| compound | space group | case | method | remark | result |
|---|---|---|---|---|---|
| SrHOI(11-20) surface | P63mc, hexagonal | 4.2 Å film | GGA-PBEsol | - | calculated smallest direct gap 4.042 eV |
| InGaS2 | Cm, monoclinic | - | mBEEF | - | hole conductivity effective mass (directional harmonic mean) 0.438 m_0 |
| TiSi7C8 | Cm, monoclinic | - | r²SCAN | - | calculated maximum bandgap in the neighbourhood of the Fermi energy 1.887 eV; calculated energy of the lowest unoccupied state relative to the highest occupied state 1.887 eV |
| AuCoF6 | - | neutral vacant F site (site 2 of 3) in a sheet, 32-atom cell | LDA+U | doubtful | IP 7.9 eV |
| TiFeCuAl | F-43m, cubic | - | GGA-PBEsol | - | unit cell dimension a 5.856 angstrom; crystal density 6.423 g cm⁻³; ⟨d_NN⟩ 2.536 angstrom; min. internuclear distance 2.536 angstrom |
| NbPdGe | P-62m, hexagonal | neutral Nb on the Pd site, 27-atom cell, from the pure elements | AM05 | doubtful: it includes the strain energy of another functional's geometry | formation energy E_f 0.0 eV |
| Ba8AuIn2 | C2/m | (110) surface, 11.2 Å film | HSE12s | - | WF 2.4 eV |
| BaPt2As2 | I4/mmm, tetragonal | - | LDA | - | average DOS within approximately ±0.4 eV of the Fermi level 0.458 states/eV per atom |